DFT (r2SCAN) run on AuAl7 [Fm-3m] finished: interband part of Im ε(ω) at a photon energy of 0.5 eV = 237, interband part of Im ε(ω) at a photon energy of 0.75 eV = 211, interband part of Im ε(ω) at a photon energy of 1 eV = 85, interband part of Im ε(ω) at a photon energy of 1.25 eV = 49, interband part of Im ε(ω) at a photon energy of 1.5 eV = 49, interband part of Im ε(ω) at a photon energy of 2 eV = 31
DFT (r2SCAN) run on Ca2Sc2Si2O [I4/mmm] finished: magnitude of C_Q(O) = 0.356 MHz, O NQR frequency ν_NQR (highest line) = 0.107 MHz
DFT (r2SCAN) run on Y2PtAgAl4 [Amm2, no. 38] finished: E_f = -0.75 eV atom⁻¹
r2SCAN+rVV10 run on C13H9Cl2N5O2S [P-1, no. 2] finished: mean atomic volume = 11.2 Å^3/atom
DFT (r2SCAN) run on NiMnSe3 [R-3, no. 148] finished: shortest Ni–Se distance = 2.44 Å, shortest Mn–Se distance = 2.51 Å
DFT (r2SCAN) run on VCrP2 [P-3m1, no. 164] finished: largest spin magnetic moment in an atom-centered sphere = 2.41 μB
r2SCAN+rVV10 shifted to the HSE06 gap run on CsZnNpS3 [Cmcm, no. 63] finished: refractive index n (λ → ∞) = 2.28, ε_∞ = 5.22, real refractive index (589 nm) = 2.44, long-wavelength Δn = 0.339, birefringence at a wavelength of 589 nm = 0.448, direct absorption onset at α = 1 μm⁻¹ = 1.76 eV
DFT (r2SCAN) run on Hf2MnPd [P4/mmm, no. 123] finished: interband part of Im ε(ω) at a photon energy of 0.5 eV = 43, interband part of Im ε(ω) at a photon energy of 0.75 eV = 29, interband part of Im ε(ω) at a photon energy of 1 eV = 18, interband part of Im ε(ω) at a photon energy of 1.25 eV = 19, interband part of Im ε(ω) at a photon energy of 1.5 eV = 20, interband part of Im ε(ω) at a photon energy of 2 eV = 20
DFT (r2SCAN) run on Ca2AuZnSn2 [P-6m2, no. 187] finished: N(E_F) = 0.49 per eV per atom
DFT (r2SCAN) run on Sm3CuSnS7 [P63] finished: number of 5d electrons per samarium atom in filled states = 1.8, number of 3d electrons per copper atom in filled states = 9.7, occupied Cu 3d band center relative to the valence band maximum = -1.66 eV, number of 5s electrons per tin atom in filled states = 1.2, occupied Sn 5s band center relative to the valence band maximum = -8.69 eV, number of 5p electrons per tin atom in filled states = 1.9
r2SCAN+rVV10 shifted to the HSE06 gap run on TlGa2PaCl8 [P2/m, no. 10] finished: refractive index (589 nm, 27° from c) = 1.95, n (E ∥ b, λ = 589 nm) = 2.11, refractive index n at 46° from [100] (λ = 589 nm) = 2.11
r2SCAN+U run on KU(BO3)2 [R-3] finished: number of 2p electrons per boron atom in filled states = 1.0, occupied B 2p band center relative to the valence band maximum = -4.75 eV, number of 2p electrons per oxygen atom in filled states = 4.8, occupied O 2p band center relative to the valence band maximum = -3.17 eV
DFT (r2SCAN) run on Hf2RhGe2 [C2/m, no. 12] finished: average QTAIM charge of Hf = 1.52 e, average QTAIM charge of Rh = -1.14 e, average QTAIM charge of Ge = -0.95 e
r2SCAN+rVV10 run on C13H10CdCl2N6 [P-1, no. 2] finished: electron effective mass at 9° from [101] = 1.8 m0, electron effective mass m* along a direction tilted 5° from the reciprocal axis b* = 2.4 m0, electron effective mass at 19° from [10−1] = 5.3 m0
DFT (r2SCAN) run on Zr4ZnAl [I422, no. 97] finished: average QTAIM charge of Zr = 0.66 e, average QTAIM charge of Zn = -1.71 e, average QTAIM charge of Al = -0.75 e
hybrid DFT (HSE06) run on Li2VF6 [P42/mnm] finished: largest magnitude of the magnetisation integrated over one V-centred atomic sphere = 0.78 μB
DFT (r2SCAN) run on Ho2LuN3 [P-3m1, no. 164] finished: energy separation ΔE to the next valence band = 0.00 eV
r2SCAN shifted to the HSE06 gap run on AgAuF3 [P2_1/c, no. 14] finished: n (E ∥ b, λ = 589 nm) = 2.40, a-axis refractive index at 589 nm = 2.80, RI (λ = 589 nm, ⊥ ab plane) = 2.98
hybrid DFT (HSE06) run on GaAl2SnSe6 [C2/c, no. 15] finished: theoretical smallest direct band-gap energy E_g,dir = 0.62 eV, theoretical fundamental gap including spin–orbit effects = 0.45 eV
DFT (r2SCAN) run on CuSb3(PO4)6 [R3] finished: number of 3d electrons per copper atom in filled states = 8.8, occupied Cu 3d band center relative to the valence band maximum = -3.22 eV, number of 5s electrons per antimony atom in filled states = 0.6, occupied Sb 5s band center relative to the valence band maximum = -10.44 eV, number of 5p electrons per antimony atom in filled states = 1.1, occupied Sb 5p band center relative to the valence band maximum = -7.06 eV
DFT (r2SCAN) run on KGa(SeO4)2 [C2/m, no. 12] finished: theoretical bandgap energy = 3.75 eV
r2SCAN+rVV10 run on SiTeS [P2_1/c, no. 14] finished: elastic stiffness C46 = -7.0 GPa
r2SCAN+U run on kukharenkoite Ba2Ce(CO3)3F finished: net spin moment = 0.06 μ_B/atom
r2SCAN+rVV10 run on C19H20Ru [P-1, no. 2] finished: number of 4d electrons per ruthenium atom in filled states = 6.9, occupied Ru 4d band center relative to the valence band maximum = -1.04 eV, number of 2p electrons per carbon atom in filled states = 3.1, occupied C 2p band center relative to the valence band maximum = -5.82 eV, number of 1s electrons per hydrogen atom in filled states = 0.7, occupied H 1s band center relative to the valence band maximum = -6.17 eV
DFT (r2SCAN) run on CsOsF6 [R-3m] finished: net spin moment = 0.00 μ_B/atom
DFT (r2SCAN) run on Cu4AuZn3 [Pmma, no. 51] finished: Cu 3d partial density of states at the Fermi level per eV per Cu atom = 0.081, Au 5d partial density of states at the Fermi level per eV per Au atom = 0.071, Zn 3d partial density of states at the Fermi level per eV per Zn atom = 0.007
DFT (r2SCAN) run on Sc2PdGa [Fm-3m] finished: interband part of Im ε(ω) at a photon energy of 0.5 eV = 15, interband part of Im ε(ω) at a photon energy of 0.75 eV = 7.7, interband part of Im ε(ω) at a photon energy of 1 eV = 6.3, interband part of Im ε(ω) at a photon energy of 1.25 eV = 8.2, interband part of Im ε(ω) at a photon energy of 1.5 eV = 8.4, interband part of Im ε(ω) at a photon energy of 2 eV = 7.9
DFT (r2SCAN) run on Ti3TaZn2 [Pmmm, no. 47] finished: average QTAIM charge of Ti = 1.01 e, average QTAIM charge of Ta = -0.90 e, average QTAIM charge of Zn = -1.06 e
r2SCAN+rVV10 run on La4GaSe2S [P2/m, no. 10] finished: interband part of Im ε(ω) at a photon energy of 3 eV = 4.2, interband part of Im ε(ω) at a photon energy of 5 eV = 6.9
DFT (r2SCAN) run on TaRh3Zn2 [P4/mmm, no. 123] finished: reflectance at a wavelength of 450 nm = 47 %, reflectance at a wavelength of 550 nm = 46 %, reflectance at a wavelength of 633 nm = 49 %, reflectance at a wavelength of 650 nm = 50 %
DFT (r2SCAN) run on WNiRhPt3 [Cmcm] finished: number of 5d electrons per tungsten atom in filled states = 4.8, centroid of the occupied W 5d PDOS (E_F = 0) = -3.55 eV, number of 3d electrons per nickel atom in filled states = 8.7, centroid of the occupied Ni 3d PDOS (E_F = 0) = -1.98 eV, number of 4d electrons per rhodium atom in filled states = 8.2, centroid of the occupied Rh 4d PDOS (E_F = 0) = -3.08 eV
r2SCAN+rVV10 run on KNaAgCl3 [P2_1/m, no. 11] finished: V_zz at the K nucleus = 1.16 ×10²¹ V/m², K quadrupolar asymmetry parameter η_Q = 0.13, magnitude of C_Q(K) = 1.69 MHz, K NQR frequency ν_NQR (highest line) = 0.845 MHz, V_zz at the Na nucleus = 0.42 ×10²¹ V/m², Na quadrupolar asymmetry parameter η_Q = 0.78